Calculated properties

According to rev-vdW-DF2, the reaction Si(CH3)(OC(CF3)(CHC(CF3)(O)))* → hfac* + SiCH3* on Ir(111) (hfac: hexafluoroacetylacetonate) (remark: not checked against measurements) has a reaction energy E_rxn, non-interacting separate adsorbates of 0.31 eV.

At the optB88-vdW//rev-vdW-DF2 level, the reaction cyclo[CH(SiI)CHCHCHCH]* → (Cp)* + SiI* on Si-terminated TiSi(210) (axes b < c < a) (remark: not checked against measurements) shows a reaction energy E_rxn, non-interacting separate adsorbates of -0.20 eV.

According to RPBE//rev-vdW-DF2, the reaction CH3NC* + O* → CH2NC* + OH* on Ru(0001) (remark: not checked against measurements) has a reaction energy E_rxn, non-interacting separate adsorbates of 0.75 eV.

According to r²SCAN+rVV10, the reaction Si-H + HF → Si-F + H2 of one molecule with one Si-H bond in silicon (amorphous, hydrogenated, 10 at.% H, cell formula H12Si108) (one typical site, bond length 1.5 Å, first shell of attacked Si: H 1.50 Å, Si 2.30 Å, Si 2.30 Å, Si 2.36 Å, first shell of leaving H: 1 Si) (remark: this method missed its lab check on reaction energies; a learned potential made the glass; some cells of the glass have a lower form) has a reaction energy E_rxn (w.r.t. the isolated molecule and bare glass, by-product outgassed, negative if downhill) of -1.00 eV.

According to r²SCAN+rVV10, the reaction Si-O + H2 → Si-H + H-O of one molecule with one Si-O bond in amorphous SiO2 with one OH group per six Si atoms (Si36O75H6 model) (single typical site: bond length 1.61 Å, Si under attack with 4 O neighbors, departing O with 2 Si neighbors and a bond angle of 157°) (remark: this method missed its lab check on reaction energies; the glass is a bond-switching model) has a reaction energy relative to the gas-phase molecule and the pristine glass (negative = exothermic) of 1.29 eV.

At the optB88-vdW//r²SCAN+rVV10 level, the reaction [CH3O]* + Ru(EtCp)2 → EtCp* + [CH3O]Ru(EtCp) (Ru(EtCp)2 = bis(ethylcyclopentadienyl)ruthenium) at a full inhibitor layer of trimethoxy(phenyl)silane (bound by SiPh(OMe)3 → SiC8H11O2* + CH3O*; 1.1 per nm²) on bare TiN(100) slab (slab cell with a surface area of 1.78 nm²) (remark: not checked against measurements) shows a reaction energy from the separated reactants to the separated products of 3.33 eV.

At the r²SCAN+rVV10 level, the reaction IiPr → C9H15N2* + H* (by C-H scission; IiPr = 1,3-diisopropylimidazol-2-ylidene) on bare Mo(110) (1.12 nm² cell) (remark: not checked against measurements) shows a reaction energy from the separated reactants to the adsorbed products, with the surface annealed of -4.29 eV.

At the rev-vdW-DF2//r²SCAN+rVV10 level, the reaction Cl* + SiMe3* → SiMe3Cl (ligand's removal by a reducing agent's fragment; following SiMe3Cl → SiMe3* + Cl*; the grafted Si is bonded to three Cu of the surface) on Cu(111) clean surface (lateral cell area of 0.88 nm²) (remark: not checked against measurements) shows an energy of reaction to the separated products of 0.59 eV, an energy of reaction to the adsorbed products (desorption not included) of 0.17 eV and an E_des of the gaseous product of 0.41 eV.

According to optB88-vdW//r²SCAN+rVV10, the reaction MoO2Cl2 → MoO2Cl* + Cl* (opening one of the surface's Si-Si bonds) on H/Si(100)-(2×1) at one H per dimer atom (slab cell with a surface area of 1.18 nm²) (remark: not checked against measurements; other bonds change too) has an energy of the adsorbed products relative to the separated reactants of -0.14 eV.

According to optB88-vdW//r²SCAN+rVV10, the reaction [C4H10O3P]* + Mo(cht)(CO)3 → [C4H10O3P]Mo(cht)(CO)2* + CO (Mo(cht)(CO)3 = tricarbonyl(cycloheptatriene)molybdenum) at a full inhibitor layer of butylphosphonic acid (bound by BuPO3H2 + OH* → PC4H10O3* + H2O; 3.4 per nm²), less one molecule per cell, on OH-terminated amorphous SiO2 (4.1 OH nm⁻²) (slab cell with a surface area of 1.45 nm²) (remark: not checked against measurements; one patch of a glass that a learned potential made; the separated products may be too high; the slab has a lower form) has a reaction energy from the separated reactants to the separated products of 0.19 eV.

At the r²SCAN+rVV10 level, the reaction MoF6 → MoF5* + F* at a full inhibitor layer of acetic acid (bound by AcOH → C2H3O2* + ½ H2; 7.4 per nm²) on clean W(110) surface (slab cell with a surface area of 1.48 nm²) (remark: not checked against measurements; the inhibitors move aside, over an unknown barrier) shows an energy of the adsorbed products relative to the separated reactants of -0.55 eV.

At the r²SCAN+rVV10//rev-vdW-DF2 level, the reaction Al(CH3CH(CH2)CH3)(N(CH3)2)* → Al(CH3CH(CH2)CH3)* + N(CH3)2* on Al-terminated Al3Ti(110) (remark: this method puts whole depositions too far uphill) shows a reaction energy E_rxn, non-interacting separate adsorbates of 0.25 eV.

According to r²SCAN+rVV10//rev-vdW-DF2, SiCl3F* ⟶ SiCl3* + F* at the Ni-terminated (100) facet of δ-phase Ni2Si (lattice constants b < a < c) (remark: not checked against measurements) has a reaction energy E_rxn, non-interacting separate adsorbates of -0.18 eV.

According to rev-vdW-DF2, bond scission in MoO2Br2* yielding MoO2Br* + Br* on hexagonal MoSi2(10-11) terminated by Si atoms (remark: this method puts whole depositions too far uphill; the surface itself rearranges) has a reaction energy E_rxn, non-interacting separate adsorbates of -0.52 eV.

According to optB88-vdW//rev-vdW-DF2, SiH3F(ads) → SiH3(ads) + F(ads) on Si-terminated C54-phase TiSi2(111) (remark: not checked against measurements) has a reaction energy E_rxn, non-interacting separate adsorbates of -0.02 eV.

At the rev-vdW-DF2 level, cleavage of hydrogen from surface-bound SiH3CH3, with SiH2CH3 and H both staying adsorbed, on Mo3Si(110) terminated by silicon (remark: not checked against measurements) shows a reaction energy E_rxn, non-interacting separate adsorbates of 0.02 eV.